Calculated properties

At the DFT (LDA) level, a Bi-on-Te substitution (BiTe) (site 6 of 7) in W2Mo2STe7 (P1) (1 in 14) (remark: doubtful) shows a total spin moment m_s of the cell of 0.333 Bohr magnetons and a maximum atom-resolved spin moment of 0.091 Bohr magnetons.
According to DFT (r2SCAN), a K-on-Ba substitution (KBa) (8-fold site) in Ba4IrO6 (R-3c) (1 in 16) has a total spin moment m_s of the cell of 5 Bohr magnetons and a maximum atom-resolved spin moment of 0.702 Bohr magnetons.
According to rVV10, the neutral Se vacancy (VSe) in W2MoSe2Te4 (P-6m2) (36-atom cell) (remark: doubtful: the moment doesn't fit the electron count, so bands are partly filled on this k-mesh) has a total spin moment m_s of the cell of 0.507 Bohr magnetons and a maximum atom-resolved spin moment of 0.165 Bohr magnetons.
According to DFT (PBEsol), a Li-on-Ge substitution (LiGe) in scheelite HfGeO4 (1 in 8) has a total spin moment m_s of the cell of 3 Bohr magnetons and a maximum atom-resolved spin moment of 0.418 Bohr magnetons.
At the rVV10 level, a neutral Se antisite on the Mo site (SeMo) in W3MoSe4Te4 (P-6m2) (48-atom cell) (remark: doubtful) shows a total spin moment m_s of the cell of 0.118 Bohr magnetons and a maximum atom-resolved spin moment of 0.065 Bohr magnetons.
At the hybrid DFT (HSE06) level, Si substituting for Ga (site 3 of 3) in Ga5AlP6 (P-4m2) (1 in 20) (remark: doubtful) shows a total spin moment m_s of the cell of 0.000 Bohr magnetons and a maximum atom-resolved spin moment of 0.000 Bohr magnetons.
According to DFT (r2SCAN), Re substituting for Bi in MgBi2O6 (P42/mnm) (1 in 8) has a total spin moment m_s of the cell of 0.074 Bohr magnetons and a maximum atom-resolved spin moment of 0.024 Bohr magnetons.
According to DFT (PBEsol), a Cd-on-Si substitution (CdSi) in α-cristobalite SiO2 (1 in 8) has a total spin moment m_s of the cell of 2 Bohr magnetons and a maximum atom-resolved spin moment of 0.310 Bohr magnetons.
According to r2SCAN+D3(BJ)-ATM, a Rb-on-Ba substitution (RbBa) in Ba3W2O9 (R-3c) (1 in 6) has a total spin moment m_s of the cell of 1 Bohr magnetons and a maximum atom-resolved spin moment of 0.728 Bohr magnetons.
According to DFT (r2SCAN), a Zr-on-La substitution (ZrLa) in LaScGeO5 (C2/c) (1 in 4) has a total spin moment m_s of the cell of 1 Bohr magnetons and a maximum atom-resolved spin moment of 0.425 Bohr magnetons.
At the DFT (r2SCAN) level, the neutral Ba vacancy (VBa) in Ba2In2O5 (Pmm2) (36-atom cell) (remark: doubtful: the moment doesn't fit the electron count, so bands are partly filled on this k-mesh) shows a total spin moment m_s of the cell of 1.556 Bohr magnetons and a maximum atom-resolved spin moment of 0.341 Bohr magnetons.
At the r2SCAN+D3(BJ)-ATM level, Bi substituting for Ca in CaCl2 (Pbcn) (1 in 8) shows a total spin moment m_s of the cell of 1 Bohr magnetons and a maximum atom-resolved spin moment of 0.431 Bohr magnetons.
According to optPBE-vdW, a Br-on-F substitution (BrF) (site 2 of 3) in CaCrF5 (C2/c) (1 in 20) has a total spin moment m_s of the cell of 12 Bohr magnetons and a maximum atom-resolved spin moment of 2.792 Bohr magnetons.
According to mTASK, a W-on-Ag substitution (WAg) in AgBC4N4 (P-43m) (1 in 4) has a total spin moment m_s of the cell of 0.992 Bohr magnetons and a maximum atom-resolved spin moment of 0.303 Bohr magnetons.
At the N12 level, a Nb-on-Se substitution (NbSe) in CuSeO4 (C2/c) (1 in 6) shows a total spin moment m_s of the cell of 5 Bohr magnetons and a maximum atom-resolved spin moment of 0.564 Bohr magnetons.
According to DFT (LDA), a neutral Hg-on-Te antisite (site 4 of 6) in Cd3HgZn2Te6 (P3m1) (36-atom cell) has a total spin moment m_s of the cell of 0.099 Bohr magnetons and a maximum atom-resolved spin moment of 0.026 Bohr magnetons.
At the Hartree-Fock level, the neutral Ag vacancy (VAg) in Ca2RuAgO6 (R3) (40-atom cell) (remark: doubtful: the cell isn't fully relaxed) shows a total spin moment m_s of the cell of 3 Bohr magnetons and a maximum atom-resolved spin moment of 2.114 Bohr magnetons.
At the mBEEF level, a Na-on-Zr substitution (NaZr) in ZrGeO4 (C2/c) (1 in 4) shows a total spin moment m_s of the cell of 3 Bohr magnetons and a maximum atom-resolved spin moment of 0.592 Bohr magnetons.
At the BEEF-vdW level, a Si-on-Al substitution (SiAl) in MnCu2Al Heusler alloy (Fm-3m) (25% Si) shows a total spin moment m_s of the cell of 14.48 Bohr magnetons and a maximum atom-resolved spin moment of 3.586 Bohr magnetons.
At the r2SCAN+rVV10 level, the neutral O vacancy (Vac_O) (site 1 of 5) in Ca2VMnO7 (Cm) (33-atom cell) shows a total spin moment m_s of the cell of 8 Bohr magnetons and a maximum atom-resolved spin moment of 2.355 Bohr magnetons.
According to DFT (r2SCAN), a neutral Mg vacancy in Mg2GeSe4 (I-42m) (35-atom cell) has a total spin moment m_s of the cell of 2 Bohr magnetons and a maximum atom-resolved spin moment of 0.233 Bohr magnetons.
According to OFR2, a Sb-on-Se substitution (SbSe) (site 2 of 4) in Mg3Cd3S2Se4 (Cm) (1 in 12) has a total spin moment m_s of the cell of 1 Bohr magnetons and a maximum atom-resolved spin moment of 0.239 Bohr magnetons.
According to SCAN+rVV10, the neutral I vacancy (VI) (site 1 of 2) in NaIn2BiI6 (R3) (30-atom cell) has a total spin moment m_s of the cell of 1 Bohr magnetons and a maximum atom-resolved spin moment of 0.384 Bohr magnetons.
At the SOGGA level, the neutral Rb vacancy (VRb) (site 1 of 2) in RbSbS2 (P-1) (32-atom cell) shows a total spin moment m_s of the cell of 1.002 Bohr magnetons and a maximum atom-resolved spin moment of 0.130 Bohr magnetons.
At the rVV10 level, P substituting for Se (site 4 of 5) in Hf4S3Se5 (P3m1) (1 in 20) (remark: doubtful) shows a total spin moment m_s of the cell of 0.286 Bohr magnetons and a maximum atom-resolved spin moment of 0.049 Bohr magnetons.
According to PBEsol+D3(BJ), a Sb-on-Te substitution (SbTe) (next to 1 Cd and 3 Zn) in MgCd2ZnTe4 (R3m) (1 in 16) (remark: doubtful) has a total spin moment m_s of the cell of 0.210 Bohr magnetons and a maximum atom-resolved spin moment of 0.057 Bohr magnetons.
According to HLE17, a neutral Br vacancy (site 2 of 2) in K2SrSnBr6 (R3) (30-atom cell) (remark: doubtful: the moment doesn't fit the electron count, so bands are partly filled on this k-mesh) has a total spin moment m_s of the cell of 1.123 Bohr magnetons and a maximum atom-resolved spin moment of 0.371 Bohr magnetons.
According to DFT (PBEsol), an As-on-S substitution (AsS) (site 2 of 3) in Mg6S5Se (C2/m) (1 in 20) (remark: doubtful: the moment doesn't fit the electron count, so bands are partly filled on this k-mesh) has a total spin moment m_s of the cell of 0.778 Bohr magnetons and a maximum atom-resolved spin moment of 0.270 Bohr magnetons.
At the r2SCAN+rVV10 level, the neutral Nb vacancy (VNb) in Nb2Co2GaBi (I-42d) (24-atom cell) (remark: doubtful) shows a total spin moment m_s of the cell of 0.334 Bohr magnetons and a maximum atom-resolved spin moment of 0.904 Bohr magnetons.
At the DFT (r2SCAN) level, a Cl-on-Se substitution (ClSe) (site 2 of 2) in Pb8S3Se4Te (P4/mmm) (1 in 8) (remark: doubtful) shows a total spin moment m_s of the cell of 0.124 Bohr magnetons and a maximum atom-resolved spin moment of 0.019 Bohr magnetons.
At the DFT (r2SCAN) level, an Ag-on-Mg substitution (Ag_Mg) (site 2 of 2) in Mg3V2O8 (Cmce) (1 in 6) shows a total spin moment m_s of the cell of 1 Bohr magnetons and a maximum atom-resolved spin moment of 0.470 Bohr magnetons.
At the r2SCAN+D3(BJ) level, S substituting for O (next to 1 Ta) in Ta2VO6 (C2/m) (1 in 24) shows a total spin moment m_s of the cell of 12 Bohr magnetons and a maximum atom-resolved spin moment of 2.385 Bohr magnetons.